At the RPBE level, a single Ir adatom on fcc Co(111) shows a minimum adatom–Co distance in the ground-state adsorption geometry of 2.35 Å, a Δz from the clean surface's topmost atom, at the most stable binding site of 1.82 Å, a net Bader charge at the lowest-energy adsorption site of -0.45 e, a magnitude of the adatom's Hirshfeld magnetic moment (spin only) at the lowest-energy site of 1.45 Bohr magnetons and an energy of the hcp hollow relative to the fcc hollow of -0.120 eV.